Compound  Space group  Functional  Remark  Volume [A^3/atom]
SbNSe  P2_1/c  sX-LDA  doubtful: the cell isn't fully relaxed  29.8
Pb5STe4  R-3m  GGA-PBEsol  -  31.7